Computed values

When the (114) surface of Fe2BeSi [I4/mmm] is calculated with r2SCAN, the surface formation energy is 2.27 J/m².

When the (310) surface of Mg2CdSeS2 [Cmc21] is calculated with r2SCAN, the surface formation energy is 0.51 J/m².

When the (113) surface of Fe5Pd7 [P4/mmm] is calculated with PBEsol, the surface formation energy is 1.90 J/m².

When the (1 1 2) face of BaTaO$_{2}$N [P4/mmm] is calculated with r²SCAN+rVV10, the surface formation energy is 1.53 J/m².

When the (0 1 1) face of Bi$_{7}$RhBr$_{8}$ [P2$_{1}$/c] is calculated with r²SCAN+rVV10, the surface formation energy is 0.18 J/m².

When the (11-21) surface of PrPt5 [P6/mmm] is calculated with r2SCAN, the surface formation energy is 1.70 J/m².

We ran r²SCAN+rVV10 on the (2 0 $\bar{1}$) face of In$_{31}$WTe$_{16}$S$_{32}$ [Cm] and found that its surface formation energy is 0.49 J/m².

We ran r²SCAN+rVV10 on the (2 2 1) face of Zr$_{2}$N [P4$_{2}$/mnm] and found that its surface formation energy is 2.48 J/m².

We ran r2SCAN on the (1 0 2) face of Ce$_{4}$Pd$_{3}$Sb$_{8}$ [P$\bar{4}$m2] and found that its surface formation energy is 0.82 J/m².

We ran r2SCAN on the (2 0 1) face of B20 CoSi (without spin polarization) and found that its surface formation energy is 2.29 J/m².

We ran r²SCAN+rVV10 on the (110) surface of Zr24P8H [P2] and found that its surface formation energy is 2.10 J/m².

We ran r²SCAN+rVV10 on the (1 0 0) face of byströmite (MgSb$_{2}$O$_{6}$) and found that its surface formation energy is 1.70 J/m².

We ran r2SCAN on the (10$\bar{1}$1) face of Ti$_{6}$Ga$_{2}$O [P$\bar{3}$m1] and found that its surface formation energy is 1.98 J/m².

When the (1 1 0) face of CuMg$_{3}$Hg$_{12}$S$_{16}$ [I$\bar{4}$3m] is calculated with r²SCAN+rVV10, the surface formation energy is 0.45 J/m².

When the (3 1 1) face of ZrCuGa$_{2}$ [P4/mmm] is calculated with r2SCAN, the surface formation energy is 1.66 J/m².

When the (1 5 0) face of Zr$_{3}$OsO [Cmcm] is calculated with r2SCAN, the surface formation energy is 1.82 J/m².

When the (0001) face of Cr$_{2}$AlC MAX phase (without spin polarization) is calculated with LDA, the surface formation energy is 2.72 J/m².

When the (1 0 0) face of K$_{2}$ZrTe$_{3}$ [P2$_{1}$/c] is calculated with r²SCAN+rVV10 (remark: perhaps lowered by a distortion), the surface formation energy is 0.30 J/m².

When the (1 1 0) face of V$_{6}$CoIr [Pm$\bar{3}$] is calculated with r2SCAN, the surface formation energy is 3.22 J/m².

We ran r2SCAN on the (0001) surface of Ca2La3Ge3 [P63/mcm] and found that its surface formation energy is 0.74 J/m².

When the (01$\bar{1}$3) face of Fe$_{3}$Co$_{4}$Ge$_{2}$ [P$\bar{3}$m1] is calculated with r2SCAN, the surface formation energy is 1.97 J/m².

When the (01-12) surface of SrGaSiH [P3m1] is calculated with r²SCAN+rVV10 (remark: may be polar), the surface formation energy is 1.07 J/m².

When the (1 1 1) face of V$_{6}$NiSi [Pm$\bar{3}$] is calculated with r2SCAN, the surface formation energy is 2.70 J/m².

We ran r2SCAN on the (11-2) surface of La6Ga11TaO28 [C2] and found that its surface formation energy is 1.16 J/m².

When the (0001) face of PbBi$_{4}$Te$_{7}$ [P$\bar{3}$m1] is calculated with r²SCAN+rVV10, the surface formation energy is 0.16 J/m².

We ran r2SCAN on the (111) surface of Pr2AuP3 [Pnma] (remark: perhaps lowered by a distortion) and found that its surface formation energy is 0.90 J/m².

We ran r2SCAN on the (0001) face of rhombohedral PbNb$_{2}$O$_{6}$ [R3m] and found that its surface formation energy is 0.78 J/m².

We ran r2SCAN on the (1 1 1) face of Mg$_{2}$IrAl [F$\bar{4}$3m] and found that its surface formation energy is 1.01 J/m².

We ran r²SCAN+rVV10 on the (1 2 2) face of Y$_{2}$ZrPd$_{3}$Al$_{3}$ [Amm2] and found that its surface formation energy is 1.66 J/m².

We ran r2SCAN on the (1 0 2) face of Ba$_{3}$IrAu [P2$_{1}$/m] and found that its surface formation energy is 0.35 J/m².

We ran r2SCAN on the (10$\bar{1}$0) face of BaGe$_{3}$O$_{4}$ [P$\bar{6}$2c] and found that its surface formation energy is 0.31 J/m².

When the (1 1 1) face of NaLuCl$_{4}$ [Pbcn] is calculated with r2SCAN, the surface formation energy is 0.22 J/m².